Simulation summary

Crystal  Space group  System  Method  Remark  Result  experiment
AlGaNP  P3m1  -  GGA-PBEsol  -  bulk modulus 110 GPa  -
B1 cadmium sulfide(001) surface  -  slab thickness = 5.4 Å  LAK  -  theoretical smallest direct gap 2.772 eV  bulk CdS (greenockite, P63mc): band gap = 2.4 eV
Ba2Sb  I4/mmm  (100) surface, 7.9 Å film  GGA-PBE  -  surface energy 0.4 J/m2  -
Hf2CN  P4/mmm  (110) surface, 4.5 Å film  rev-vdW-DF2  -  work function 2.8 eV  -
Pb2SSe  R-3m  neutral Pb antisite on the Se site (PbSe), 52-atom supercell, referenced to the pure elements  GGA-PBE  doubtful: it includes the strain energy of another functional's geometry  formation energy 3.2 eV  -
Al5GaP3As3  P31m  -  GFN1-xTB (tight binding)  -  longitudinal speed of sound in a polycrystal 5.808 km/s; transverse speed of sound in a polycrystal 3.166 km/s; elastic Debye temperature 377.1 K  -
CuPt-ordered In2PAs(11-20) surface  -  slab thickness = 4.2 Å  GGA-PBEsol  -  ionization energy 5.2 eV  -
SnTiSe4  P2/m  freestanding sheet, 2L  PBE+D3(BJ)  -  density of states within about 0.2 eV of the Fermi level 0.227 states/eV per atom  -
NbMo2  P-3m1  -  MS2  -  density of states within about 0.2 eV of the Fermi level 0.836 states/eV per atom  -
Mo2SiGe  P21  -  PET-OMat-S (machine-learned potential)  -  formation energy -0.2 eV/atom  -
claudetite (As2O3)  P21/c  sheet, 1 layer  PBE+D3(BJ)  -  electron affinity 1.8 eV  -
ZnMgO2  R-3m  N-on-O substitution (NO), 1-in-14 replacement  WC  doubtful: it includes the strain energy of another functional's geometry  substitution energy 4.9 eV  -